DFT results

1. BaCa3Ti4O12 (P4/mmm), element: O: r²SCAN+U formation energy of a surface O vacancy 4.90 eV
2. ahrensite (iron orthosilicate): r²SCAN+U formation energy of a surface O vacancy 4.63 eV
3. LiVSiO4 (Pnma), element: O: r²SCAN+U formation energy of a surface O vacancy 5.49 eV
4. SrV4O9 (P4/n): r²SCAN+U formation energy of a surface O vacancy 5.01 eV
5. BaV4O9 (P2/c): r²SCAN+U formation energy of a surface O vacancy 3.70 eV
6. Fe4Ti2O9 (P-1), element: O: r²SCAN+U formation energy of a surface O vacancy 3.69 eV
7. RbK2GdV2O8 (P-3m1): r²SCAN+U formation energy of a surface O vacancy 4.58 eV
8. K2CrO3 (Cmc21), element: O: r²SCAN formation energy of a surface O vacancy 4.59 eV